| Compound | Case | Method | Remark | Result |
|---|---|---|---|---|
| adsorbate-free monoclinic HfO₂(1̄11) | one impact of a neutral 5 eV H atom, incident along the normal, aimed at a point 0.1 Å from the highest Hf atom, on a line that passes 1.69 Å from O at the top and 0.10 Å from Hf 0.9 Å below the top, slab at 0 K, depths below the host's highest atom, negative above it | r²SCAN molecular dynamics | one trajectory, not a mean | projectile KE after 12.5 fs 4.96 eV; projectile KE after 14.5 fs 4.96 eV; projectile KE after 16.5 fs 4.86 eV; projectile KE after 18.6 fs 4.82 eV |
| rearranged form of amorphous SiO2 with F | one impact of a neutral 25 eV Ar atom, incident along the normal, on a line that passes 0.56 Å from F 1.4 Å below the top and 0.92 Å from Si 2.3 Å below the top, slab at 0 K, at the moment of the greatest force on the projectile | r²SCAN molecular dynamics | the total energy wasn't well conserved; one trajectory, not a mean; a learned potential made the glass | projectile KE 12.70 eV |
| bare W(100) surface | one impact of a neutral 15 eV He atom, incident at 90° to the surface plane, undeflected path 0.46 and 1.80 Å from W atoms at the top and 1.5 Å below it, respectively, target temperature 0 K, depth increasing inward from the highest host atom | r²SCAN molecular dynamics | one trajectory, not a mean | projectile KE after 0.5 fs 14.97 eV; projectile KE after 2.9 fs 14.91 eV; projectile KE after 5.3 fs 14.76 eV; projectile KE after 7.8 fs 13.54 eV; projectile KE after 10.5 fs 2.17 eV; projectile KE after 11.9 fs 6.52 eV |
| bare Pt(111) surface | one impact of a neutral 6.8 eV Xe atom, θi = 45° from the normal, impact parameters b1 = 1.31 Å and b2 = 1.61 Å (both top-layer Pt), Ts = 0 K, depth = 0 at the topmost host atom, negative above | r²SCAN molecular dynamics | one trajectory, not a mean | projectile KE after 129.2 fs 3.44 eV; projectile KE after 135 fs 3.26 eV; projectile KE after 191.3 fs 4.15 eV; projectile KE after 243.1 fs 4.34 eV; projectile KE after 294.7 fs 4.29 eV; projectile KE after 346.7 fs 4.24 eV |